DFT results

Compound  Space group  Case  Theory  Result
BaMgS2  Pnma  (001) facet, 6.9-Å-thick slab  HISS  calculated electronic band gap 3.55 eV
tin carbide  R-3m  (11-20) facet, 7.1-Å-thick slab  PET-MAD-S 1.6 (machine-learned potential)  surface energy 0.59 J/m²